First-principles data

- 2×1-reconstructed clean Ge(001), reaction B2H6(g) → BH3* + BH3* (dissociative adsorption; the two halves go to neighbouring atoms of two dimers in one row) at whichever two nearby dimer atoms give the lowest path (bare Ge and bare Ge), in-plane supercell area 2.56 nm²: r²SCAN+rVV10 ΔZPE of the activation barrier (from an intermediate) -0.10 eV, zero-point vibrational contribution to the energy of the activated complex, relative to the separated reactants -0.14 eV, zero-point energy correction to the adsorption energy before reaction 0.02 eV, zero-point vibrational energy (ZPVE) correction to the reaction energy of the product relative to the separated reactants -0.12 eV
- α-cristobalite SiO2(101) with 4.9 F per nm², ligand transfer F* + HBr → Br* + HF, which hands Br to a top Si atom (originally bonded to 3 O and 1 F), 1.63 nm² cell: r²SCAN+rVV10 ZPE correction to Ea (from the adsorbed state) -0.02 eV, zero-point contribution to the energy of the transition state above the separated reactants 0.00 eV, zero-point correction to the adsorption energy before reaction 0.02 eV, change in zero-point energy from the separated reactants to the separated products 0.03 eV